First-principles data

Compound	Symmetry	System	Method	Result
MoNi₅	Cmmm, no. 65	at a pressure of 4 GPa	PET-OMAD-S (machine-learned potential)	lowest optical phonon at the zone centre (negative if imaginary) 176.9 cm⁻¹
rhombohedral CdSnO₃	-	+0.75% [11-20] uniaxial strain	DFT-PBEsol	lowest optical phonon at the zone centre (negative if imaginary) 102.3 cm⁻¹
KBiNb₂O₆	P4mm, no. 99	-	DFT-r2SCAN	lowest optical phonon at the zone centre (negative if imaginary) 41.61 cm⁻¹
SnSe₂	R-3m, no. 166	at a pressure of 3 GPa	vdW-DF-cx	lowest optical phonon at the zone centre (negative if imaginary) 114.4 cm⁻¹
Sr₂Cr₃As₂O₂	I-4m2, no. 119	at a pressure of 4 GPa	MACE-MPA-0 (machine-learned potential)	lowest optical phonon at the zone centre (negative if imaginary) -86.56 cm⁻¹
Hf₂NbC₃	P-3m1, no. 164	+1.6% [0001] uniaxial strain	DFT-PBEsol	lowest optical phonon at the zone centre (negative if imaginary) 116.9 cm⁻¹
Cu₂GaBS₄	I-4, no. 82	+4.5% strain along the [100] axis, no transverse cell relaxation	DFT-r2SCAN	lowest optical phonon at the zone centre (negative if imaginary) 79.93 cm⁻¹
ScAg₂Ga₂	I4/mmm, no. 139	lattice parameters set to YAg₂Ga₂ values	PET-MAD-S 1.6 (machine-learned potential)	lowest optical phonon at the zone centre (negative if imaginary) 67.69 cm⁻¹
ordered PtSe₀.₅S₀.₅	Fmmm, no. 69	-2.25% [100] uniaxial strain	rev-vdW-DF2	lowest optical phonon at the zone centre (negative if imaginary) 59.64 cm⁻¹
Mg2SSe	P-4m2	-	DFT-r2SCAN	lowest optical phonon at the zone centre (negative if imaginary) 108.7 cm⁻¹; mean lattice thermal conductivity at 300 K 20.85 W/(m K); lattice thermal conductivity across the c axis at 300 K 22.42 W/(m K); lattice thermal conductivity along the c axis at 300 K 17.71 W/(m K); mean lattice thermal conductivity at 300 K with a single isotope of each element 22.34 W/(m K)
LaFe2Si2	I4/mmm	-	DFT-HSE06	lowest optical phonon at the zone centre (negative if imaginary) 133.7 cm⁻¹
YZrBi	I4/mmm	-	DFT-HSE06	lowest optical phonon at the zone centre (negative if imaginary) 67.33 cm⁻¹